Task: estimate the r²SCAN+rVV10 result for BiZnMg (space group C2/m).
Answer: field gradient Vzz (Mg) 1.07 ×10²¹ V/m², field gradient's asymmetry (Mg) 0.01, quadrupole coupling size (Mg) 5.16 MHz, highest NQR line (Mg) 1.55 MHz, field gradient Vzz (Zn) 8.82 ×10²¹ V/m² and field gradient's asymmetry (Zn) 0.30

Q: What does r²SCAN+U give for Ce₂Br₂Cl₃ (space group C2/m)?
A: The electron density of states mass is 26 m_e, the effective density of conduction states at 300 K is 3.3e+21 per cm³, the distance to the next conduction band of its spin is 0.25 eV, the hole mass is 17 m_e, the hole density of states mass is 15 m_e and the effective density of valence states at 300 K is 1.4e+21 per cm³.

Q: What does hybrid DFT (HSE06) give for RbKHgO (space group Imm2)?
A: The computed band gap is 1.18 eV.

Q: What does DFT (r2SCAN) give for GaZrPt₂ (space group Fm3̄m)?
A: The nearest neighbours (Pt–Ga) is 2.80 Å and the nearest neighbours (Pt–Zr) is 2.80 Å.